{"formula": "MnFeAl2F10", "sg": "C2/m", "xc": "PBEsol", "formation energy [eV per atom]": -3.07}
{"formula": "Mo2AsP", "sg": "Pmn21", "xc": "LDA", "remark": "doubtful: it includes the strain energy of another functional's geometry", "formation energy [eV per atom]": -0.44}
{"formula": "Co2Al5", "sg": "P63/mmc", "xc": "PBEsol", "formation energy [eV per atom]": -0.48, "experiment": "formation enthalpy = -0.435 eV/atom (ε)"}
{"formula": "TaNb2C3", "sg": "R32", "xc": "PBEsol", "formation energy [eV per atom]": -0.22}
{"formula": "TaMoSe4", "sg": "Cm", "xc": "optB88-vdW", "remark": "doubtful: it includes the strain energy of another functional's geometry", "formation energy [eV per atom]": -0.71}
{"formula": "SnGeSSe3", "sg": "Cm", "xc": "r2SCAN+D3(BJ)", "remark": "doubtful: it includes the strain energy of another functional's geometry", "formation energy [eV per atom]": -0.33}
{"formula": "orthorhombic BaI2", "sg": "Pnma", "xc": "PBE+D3", "remark": "doubtful: it includes the strain energy of another functional's geometry", "formation energy [eV per atom]": -2.14, "experiment": "formation enthalpy = -144 kcal/mol, or -2.081 eV/atom (PbCl2 type, 298 K)"}
{"formula": "SnSi5C6", "sg": "P3m1", "xc": "PBE+D3(BJ)", "remark": "doubtful: it includes the strain energy of another functional's geometry", "formation energy [eV per atom]": 0.01}
{"formula": "ordered Ta0.6Nb0.4C", "sg": "I4/mmm", "xc": "PBE", "formation energy [eV per atom]": -0.63}
{"formula": "V2Mn", "sg": "P-3m1", "xc": "PBE", "formation energy [eV per atom]": -0.17}
{"formula": "CdCuGe", "sg": "Ima2", "xc": "PBE", "remark": "doubtful: it includes the strain energy of another functional's geometry", "formation energy [eV per atom]": 0.13}
{"formula": "In4PAs3", "sg": "Cm", "xc": "PBEsol+D3", "remark": "doubtful: it includes the strain energy of another functional's geometry", "formation energy [eV per atom]": -0.20}